| crystal | space group | system | functional | pair separation r(Ti–F) for the most stable structure identified [Å] |
|---|---|---|---|---|
| copper | No. 225 | substitutional Ti-F pair (both on Cu sites), 108 atoms in the defect-free supercell | r²SCAN | 1.90 |